Calculated properties

LAK on r2SCAN geometries gives an O atom (bonded to 3 In and 1 Ga; 2.80 Å from the defect) at an O vacancy with two H 2.1 and 4.1 Å away (charge +2; as one H on metal and a hydroxyl; the missing O was bonded to 1 In and 2 Ga; the metals nearest to the vacant site are Ga at 2.4 Å, In at 2.5 Å, Ga at 2.6 Å, In at 3.2 Å and In at 3.3 Å) in amorphous In-Ga-Zn-O (In:Ga:Zn = 3:2:1) (remark: such values missed their lab check; a learned potential made the glass; the sign means little, as η is near 1) a ¹⁷O NMR quadrupolar coupling parameter C_Q of 1.33 MHz.